Calculated properties

Within PBE+D3, a Sb substitutional on Pb (SbPb) in PbGeO₄ (No. 65) (1 out of 4) (remark: doubtful: it includes the strain energy of another functional's geometry) is found to have a ΔE_sub of -1.27 eV.